DFT results

a mean-field microkinetic model on optB88-vdW//rev-vdW-DF2 (worse than guessing on published processes) predicts that the Mo(PhMe)2/purge/H$_{2}$O/purge recipe for thermal ALD of Mo on Mo(110) (doses: 10 Pa for 2 s then 100 Pa for 10 s, with 5 s purges) (remark: this model missed its lab check; the model has no sink for the precursor's carbon, so any that stays limits growth; saturation is unsure, as dense layers rebuild the surface; no growth of Mo, with solid MoO2 favoured; that may be false, as this functional puts deposition too far uphill) has a net Mo growth per cycle at 200 °C of 0.00 atoms/nm².